First-principles data

r2SCAN+rVV10 gives a shorted capacitor of (0001)-oriented wurtzite-type Al0.67Sc0.33N with (001)-oriented, IrO2-terminated SrIrO3 electrodes (8 cation planes thick, ordered alloy with zigzag chains of the rarer cation, cubic perovskite SrIrO3 strained to fit the film, single domain, polarity named as it started, at the interface that the polarization points away from) (remark: not checked against measurements; the electrode is strained by up to 5.1%; the film didn't stay uniform, so its phase and any polarization are only the starting ones; an electrode reconstructed; an interface reacted; the film reconstructed here) an areal density of Sc(film)–Sr(electrode) contacts of 3.6 per nm², a minimum d(Sc–Sr) across the interface (film Sc, electrode Sr) of 3.23 Å and a ⟨d⟩ of Sc(film)–Sr(electrode) contacts of 3.91 Å.